Computed values

Calculations on an additional C atom in a-Al60Ti40 (mean over cells, without zero-point energy) with DFT-r2SCAN (remark: not checked against measurements; for H in metallic glasses such barriers are mostly above the measured ones; a learned potential made the glass) yield an activation energy for permeation per atom, referenced to carbon in diamond of 0.84 eV and an activation energy for diffusion of 2.02 eV.
With RPBE on rescaled r2SCAN geometries, we obtain for an additional Cl atom in a-Ta50Si20N30 (in one cell, at the highest saddle of the easiest endless path, with nearby atoms Si 2.26, Ta 2.39, Ta 2.45, Si 2.46, Ta 2.47, Ta 2.65 Å away, without zero-point energy) (remark: not checked against measurements; a lower path may have been missed; for H in metallic glasses such barriers are mostly above the measured ones; a learned potential made the glass) an E_a for permeation from Cl2(g) per atom of 4.90 eV.